Calculated properties

Q: What does DFT (r2SCAN) give for a crystalline Ti₃MoN₄ gate electrode on a-HfO₂ (remark: a learned potential made the glass)?
A: The work function of the parted electrode is 2.997 eV and the unrelaxed work of separation is 1.618 J/m².

Task: estimate the r2SCAN+rVV10 result for an AlInAs₂ (100) [zincblende (110)]/cubic CuI (110) junction.
Answer: work of separation 1.02 J/m², shortest distance across 2.32 Å and interface dipole 0.32 eV

Task: estimate the r2SCAN+rVV10 with HSE06 band edges result for Ni₂In₃ (011̄1) on top of CuInTe₂ (110) (remark: this method failed a lab check: a barrier's change between two metals on one substrate).
Answer: electron barrier 0.30 eV and hole barrier 0.53 eV

Q: What does DFT (r2SCAN) give for As substituting for Si at the ZrSi₂(010)/Si(001) interface (0.42×10¹⁴ per cm²) (remark: the contact is strongly strained; an idealized interface; this method failed its lab check)?
A: The segregation energy (from the interior of Si) is -0.71 eV and the segregation energy (from the interior of ZrSi2) is 0.09 eV.

Q: What does dielectric-dependent PBE0 give for an a-Si₀.₇Ta₀.₃O₂.₁₅/GaN stack (remark: a learned potential made the glass)?
A: The computed insulator gap is 8.036 eV.

Q: What does DFT (r2SCAN) give for C substituting for Si at the ScSi(010)/Si(001) interface (1.69×10¹⁴ per cm²) (remark: another sort of site lies lower; the Fermi level reaches a band edge; a lone dopant may differ; an idealized interface; this method failed its lab check)?
A: The electron barrier is 0.20 eV and the hole barrier is 0.58 eV.

Q: What does DFT (r2SCAN) give for ZrSi3 on amorphous ZrO2 (remark: a learned potential made the glass; this method failed a lab check: effective work function on HfO₂)?
A: The effective work function is 3.898 eV.

Q: What does r2SCAN+rVV10 give for an InVO₄ (010)/Al₄C₃ (0001) junction?
A: The work of separation is 1.12 J/m², the shortest distance across is 1.88 Å and the interface dipole is 2.59 eV.